DFT results

At the r²SCAN+D3(BJ) level, CaSc2O4 (calcium scandate) (space group #227) shows a lowest Γ-point phonon frequency excluding acoustic modes (imaginary reported as negative) of 157.2 1/cm, an average high-frequency dielectric constant of 3.785, an orientationally averaged refractive index in the long-wavelength limit of 1.946 and a ne − no of 0.000. According to r2SCAN meta-GGA, LiCdInSe3 (space group Cm) (-1.2% biaxial strain in the (001) plane) has a lowest Γ-point phonon frequency excluding acoustic modes (imaginary reported as negative) of 44.99 1/cm, an average high-frequency dielectric constant of 5.724 and an orientationally averaged refractive index in the long-wavelength limit of 2.392. According to DFT (PBEsol), LaLuCu2O2Se2 (space group P4mm) (-2% biaxial strain in the (100) plane) has a lowest Γ-point phonon frequency excluding acoustic modes (imaginary reported as negative) of 58.86 1/cm. At the DFT (PBEsol) level, MnP-type vanadium monosulfide shows a lowest Γ-point phonon frequency excluding acoustic modes (imaginary reported as negative) of 131.1 1/cm. At the HSE06 hybrid DFT level, CHfNTi (space group #109) shows a lowest Γ-point phonon frequency excluding acoustic modes (imaginary reported as negative) of 177.1 1/cm. According to MACE-MPA-0 (machine-learned potential), BaNiSn2 (space group #166) (in the BaPdSn2 lattice) has a lowest Γ-point phonon frequency excluding acoustic modes (imaginary reported as negative) of 59.91 1/cm. At the HISS level, Au2HfIn (space group #225) shows a lowest Γ-point phonon frequency excluding acoustic modes (imaginary reported as negative) of 85.93 1/cm. At the HSE06 hybrid DFT level, BiSb2Sr2 (space group #71) (in the Ba2BiSb2 lattice) shows a lowest Γ-point phonon frequency excluding acoustic modes (imaginary reported as negative) of 51.87 1/cm. At the DFT (PBEsol) level, O2Ru2S4Sr (space group #5) (+2% biaxial (001) strain at constant perpendicular cell length) shows a lowest Γ-point phonon frequency excluding acoustic modes (imaginary reported as negative) of 54.40 1/cm. At the PET-MAD-S 1.6 (machine-learned potential) level, PRuSe (space group #14) (12 GPa) shows a lowest Γ-point phonon frequency excluding acoustic modes (imaginary reported as negative) of 134.8 1/cm. At the HSE06 hybrid DFT level, SnTi3 (space group #221) (+0.5% axial strain in the [111] direction) shows a lowest Γ-point phonon frequency excluding acoustic modes (imaginary reported as negative) of 124.8 1/cm. According to HSE06+D3, HfS3SeZr (space group #6) (-2% axial strain in the [001] direction) has a lowest Γ-point phonon frequency excluding acoustic modes (imaginary reported as negative) of 65.39 1/cm. At the r2SCAN meta-GGA level, NbPd8V3 (space group #12) shows a lowest Γ-point phonon frequency excluding acoustic modes (imaginary reported as negative) of 98.85 1/cm. According to MACE-MPA-0 (machine-learned potential), YC (yttrium monocarbide) (space group #63) (in the YB lattice) has a lowest Γ-point phonon frequency excluding acoustic modes (imaginary reported as negative) of -477.6 1/cm. According to r2SCAN meta-GGA, AsGaIn3P3 (space group #38) has a lowest Γ-point phonon frequency excluding acoustic modes (imaginary reported as negative) of 54.71 1/cm. At the DFT (PBEsol) level, Bi2Mn2Sr (space group #164) (in the CaMn2Bi2 lattice) shows a lowest Γ-point phonon frequency excluding acoustic modes (imaginary reported as negative) of -28.59 1/cm. According to PET-OMat-S+D3(BJ) (machine-learned potential), MgTe (magnesium telluride) (space group #166) has a lowest Γ-point phonon frequency excluding acoustic modes (imaginary reported as negative) of 66.17 1/cm. According to PET-OMat-S (machine-learned potential), GeMg4Mn4Si3 (space group #107) (+0.5% axial strain in the [110] direction) (remark: not the ground state) has a lowest Γ-point phonon frequency excluding acoustic modes (imaginary reported as negative) of 114.1 1/cm. According to DFT (PBEsol), D03 Fe3Ge (+3% biaxial (110) strain at constant perpendicular cell length) has a lowest Γ-point phonon frequency excluding acoustic modes (imaginary reported as negative) of 184.1 1/cm. At the r2SCAN meta-GGA level, Al2B2CaO7 (space group #155) (2 GPa) shows a lowest Γ-point phonon frequency excluding acoustic modes (imaginary reported as negative) of -31.74 1/cm, an average high-frequency dielectric constant of 2.405, an orientationally averaged refractive index in the long-wavelength limit of 1.551 and a ne − no of -0.069. According to rVV10, HfS8SnTa2 (space group #10) has a lowest Γ-point phonon frequency excluding acoustic modes (imaginary reported as negative) of 22.57 1/cm. At the PET-OMAD-S (machine-learned potential) level, BIn4Sb5 (space group #44) (biaxially strained by -0.5% in the (001) plane) shows a lowest Γ-point phonon frequency excluding acoustic modes (imaginary reported as negative) of 30.70 1/cm. At the DFT (PBEsol) level, eta-N2Ti3 shows a lowest Γ-point phonon frequency excluding acoustic modes (imaginary reported as negative) of 139.7 1/cm. According to optPBE-vdW, indium antimonide-IV (space group #63) has a lowest Γ-point phonon frequency excluding acoustic modes (imaginary reported as negative) of 18.36 1/cm. According to PET-MAD-S 1.6+D3(BJ) (machine-learned potential), At2Zn (space group #137) has a lowest Γ-point phonon frequency excluding acoustic modes (imaginary reported as negative) of 23.97 1/cm. At the DFT (PBEsol) level, AsCaCdH (space group #186) (+1% axial strain in the [11-20] direction) shows a lowest Γ-point phonon frequency excluding acoustic modes (imaginary reported as negative) of 59.95 1/cm. At the HISS level, CoInSc2 (space group #123) shows a lowest Γ-point phonon frequency excluding acoustic modes (imaginary reported as negative) of 127.2 1/cm. At the DFT (PBEsol) level, MoPt2-type VPt2 (space group Immm) (-2.25% biaxial strain in the (010) plane, other dimensions held) shows a lowest Γ-point phonon frequency excluding acoustic modes (imaginary reported as negative) of 119.5 1/cm. According to HSE06 hybrid DFT, CuMo2Nb (space group #123) has a lowest Γ-point phonon frequency excluding acoustic modes (imaginary reported as negative) of 169.3 1/cm. According to DFT (PBEsol), Ta3Rh (space group Fm-3m) has a lowest Γ-point phonon frequency excluding acoustic modes (imaginary reported as negative) of 152.3 1/cm. At the DFT (PBEsol) level, BaCuLuSe3 (space group #63) shows a lowest Γ-point phonon frequency excluding acoustic modes (imaginary reported as negative) of 44.93 1/cm. At the DFT (PBEsol) level, ILiO6Sr2 (space group #148) shows a lowest Γ-point phonon frequency excluding acoustic modes (imaginary reported as negative) of 33.78 1/cm, an average high-frequency dielectric constant of 3.674, an orientationally averaged refractive index in the long-wavelength limit of 1.917 and a ne − no of -0.004.